{"compound": "NiCoFe", "space_group": "I4mm", "method": "SCAN", "D(E) averaged from about 0.2 eV below to about 0.2 eV above E_F [states/eV per atom]": 0.813, "⟨v_F⟩ [10⁵ m/s]": 3.438, "spin polarization P close to the Fermi level [%]": -65.01, "max. atomic spin moment m_s [Bohr magnetons]": 2.781}